Simulation summary

Al2 In1 N4 Y1 (P3m1), (11-20) facet, 6.8 Å film | PBE0@PBE | calculated lowest direct bandgap 3.224 eV
Ga1 N2 Sc1 (P3m1), (11-20) facet, 5.0 Å film | HSE03 | calculated lowest direct bandgap 2.375 eV